1. NbO3Pb (Pm-3m): MACE-MPA-0 (machine-learned potential) longitudinal sound velocity vl (polycrystalline) 5.356 km s⁻¹, polycrystalline transverse sound velocity 2.370 km s⁻¹, θD from the mean sound velocity 330.9 K